| formula | space group | theory | theoretical least direct gap [eV] | theoretical band gap with spin-orbit coupling [eV] | theoretical least direct gap with spin-orbit coupling [eV] |
|---|---|---|---|---|---|
| RaAl2O(BO3)2 | R32 | hybrid DFT (HSE06) | 6.06 | 6.06 | 6.06 |